PBEsol on HSE06 geometries run on MgO (Fm-3m), Re on Mg's site, charge +1, spin 1, about D4h symmetry finished: total net spin on magnesium atoms = 0.05 electrons, total net spin on oxygen atoms = 0.51 electrons, total net spin on rhenium atoms = 1.44 electrons